Calculated properties

Task: estimate the PBEsol result for WReCo2P2 (Pmn21).
Answer: D(E) averaged from about 0.4 eV below to about 0.4 eV above EF 0.695 states/eV per atom

Q: What does r2SCAN give for a neutral Ta vacancy in TaW2N3 (R32) (24-atom cell)?
A: The average outward displacement of the defect's nearest neighbors is 0.053 Å and the maximum atomic displacement in the host lattice is 0.069 Å.

Task: estimate the PW91 result for Ba₂SO₅ (C2/m, No. 12) (remark: doubtful).
Answer: hole eff. mass (directional harmonic avg.) 3.073 m_e

Q: What does MACE-MPA-0 (machine-learned potential) give for Co₄MnW₃P₄ (Pm, No. 6)?
A: The volume is 11.8 Å^3/atom.